Simulation summary

Compound & Case & Functional & Mixing enthalpy ΔH$_{mix}$ with respect to MgCl$_{2}$ and MgBr$_{2}$ in the same 2D structure [meV per atom] \\
\hline
ordered MgBr$_{1.5}$Cl$_{0.5}$ & sheet & rSCAN & 13.51 \\